Computed values

Nb3N2 [R-3c] was studied in r²SCAN, where its lightness in the CIE L*a*b* color space equals 77, its a* coordinate in CIELAB color space equals 2, its b* value equals 2 and its chroma C* equals 3. Within r²SCAN, BaMg2In2 [P4/nmm] is found to have a lightness in the CIE L*a*b* color space of 76, an a* coordinate in CIELAB color space of 2, a b* value of -5 and a chroma C* of 5. Within r²SCAN, La₂Mg₆Y [P6/mmm] is found to have a lightness in the CIE L*a*b* color space of 86, an a* coordinate in CIELAB color space of -2, a b* value of 3 and a chroma C* of 4. Within r²SCAN, Ba2CuGa5 [Cmcm] is found to have a lightness in the CIE L*a*b* color space of 77, an a* coordinate in CIELAB color space of 1, a b* value of 0.00 and a chroma C* of 1. Within r²SCAN, beta-brass (CuZn) [Pm3̄m] is found to have a lightness in the CIE L*a*b* color space of 93, an a* coordinate in CIELAB color space of -1, a b* value of 48 and a chroma C* of 48. Within r²SCAN, CaO₄Pd₃ [Pm3̄n] is found to have a lightness in the CIE L*a*b* color space of 65, an a* coordinate in CIELAB color space of 11, a b* value of 2 and a chroma C* of 11. Within r²SCAN, GeRhRuZn [F4̄3m] is found to have a lightness in the CIE L*a*b* color space of 75, an a* coordinate in CIELAB color space of -4, a b* value of -1 and a chroma C* of 4. Cu₃Sn [Cmcm] was studied in r²SCAN, where its lightness in the CIE L*a*b* color space equals 79, its a* coordinate in CIELAB color space equals -2, its b* value equals -5 and its chroma C* equals 6.